Computed values

compound & system & functional & remark & EB(Ni 2p3/2) (EF = 0, calibrated to one experimental line) [eV] & Ni 2p3/2 relative binding energy (substrate line set to zero) [eV] \\
\hline
clean NiAl(110) & surface Ni atom (bonded to 6 Al and 4 Ni, and to C of the adsorbate; 0.1 Å above the adsorbate-free surface's top heavy atom) beside intact adsorbed Co(CO)3(NO), adsorbate coverage of 1.08 per nm² & RPBE ΔSCF on r2SCAN+rVV10 geometries & its lab check passed, but had no case like this & 853.17 & 0.30 \\